## a free-standing (100) film of 4 cation layers cut from polar orthorhombic (Pca21) Hf0.5Zr0.5O2, polar axis c, Hf and Zr in alternate planes, with 2 H2O taken up on each face per 26 Å² cell
HSE06 on r²SCAN+rVV10 geometries results
remark: not checked against measurements
energy relative to the bulk monoclinic (P21/c) phase and free H2O at 0 K: 67.5 meV per cation